Calculated properties

compound  symmetry  system  functional  conduction band minimum below the vacuum level [eV]  observed
cristobalite-like germanium diselenide(110)  I4̄2d  6.1 Å film  PBE  3.9  -
wurtzite ZnSe  P63mc  (10-10) surface, 10.5 Å film  HSE06@PBE  3.6  ZnSe (F-43m): electron affinity 4.09 eV (300 K)
Li3LaBi2  -  (10-10) film, about 12 Å thick  PBE+D3  3.7  -
calcium zinc phosphide (CaZn₂P₂)  P3̄m1  (112̄0) surface, 8.0 Å film  HSE06  2.6  -